DFT results

zircon (ZrSiO4), Pd_{Si}
functional: r²SCAN with HSE06 band edges
remark: less sure for a partly filled d or f shell; the carriers may be the host's own; a charge may not be stable; the host's gap may be too narrow
(+2/+1) level relative to the valence band maximum: 0.38 eV
(+2/+1) level's depth below the conduction band minimum: 6.07 eV